| compound | space group | case | theory | magnetic moment [Bohr magnetons per atom] |
|---|---|---|---|---|
| Eu₃SrO₄ | No. 221 | cell parameters taken from BaEu₃O₄ | GGA-PBEsol | 2.62 |
| CoTi | No. 129 | - | DFT-LDA | 0.35 |
| Al₃IrCoNi | No. 99 | - | r²SCAN | 0.13 |
| HfCoSi2 | Pmmm | on the lattice of HfTiSi2 | r²SCAN | 0.36 |
| Zr₂FeCuO₆ | No. 146 | - | GGA-PBE | 0.50 |
| Mn2HgF6 | P42/mnm | - | PBE+U | 0.00 |
| LaFeZn | Pm | - | GGA-PBE | 0.37 |
| Pd₂PtFe₉ | No. 123 | biaxial ε∥ = +1%, (001) plane | GGA-PBEsol | 2.09 |
| lanthanum chromite | No. 194 | - | DFT-LDA | 0.60 |
| CrNa₈As₄ | No. 227 | - | GGA-PBE | 0.15 |
| potassium copper trichloride | No. 221 | cell parameters taken from KCdCl₃ | LAK | 0.20 |
| VCrO₃ | No. 161 | - | GGA-PBEsol | 0.20 |
| FeCd₂O₆ | - | freestanding sheet | HSE | 0.00 |
| MnFeCo2 | Imm2 | -2.4% biaxial strain in the (001) plane | GGA-PBEsol | 2.06 |
| NiFe₅ | No. 65 | +4.5% [100]/[010] shear strain | GGA-PBE | 2.25 |
| NiCa₂As₂O₈ | No. 12 | - | PBE+U | 0.00 |